Calculated properties

Formula	System	Theory	Remark	Mean bond length of F bound to 2 cations (at the face with the lower vacuum level) [Å]	Mean Bader charge of F bound to 2 cations (at the face with the lower vacuum level) [e]	Mean bond length of O bound to 2 cations (at the face with the lower vacuum level) [Å]	Mean Bader charge of O bound to 2 cations (at the face with the lower vacuum level) [e]	Mean bond length of O bound to 3 cations (at the face with the lower vacuum level) [Å]	Mean Bader charge of O bound to 3 cations (at the face with the lower vacuum level) [e]
slab model of the monoclinic Hf0.5Zr0.5O2 (001) surface (P21/c, free-standing, 6 cation layers)	alternating Hf/Zr layers, 1 substitution(s) of 2 F for one O per 27 Å² cell on each side	r2SCAN+rVV10	not checked against measurements	2.14	-0.75	1.96	-1.23	2.09	-1.31